compound	system	functional	remark	result
gaseous GeMe2Cl	name: chlorodimethylgermanium	binary-encounter-Bethe (BEB) theory on G0W0 levels//ωB97X-D3(BJ)	not checked against measurements	electron energy at the peak of the ionisation cross section 66 eV
nitrogen dangling bond with three Ga neighbours plus an added H atom, near the interface of Si3N4 grown on the polar faces of GaN	in the GaN, 1.0 Å away from interface 2 with Si3N4, nitrogen face (000-1)	hybrid DFT (HSE06)	one site in one model; shallow levels aren't counted; a lower structure may be missing; a form with H as a separate proton is probably lower	charge state with the lowest formation energy at every Fermi level in the GaN gap 0.00 e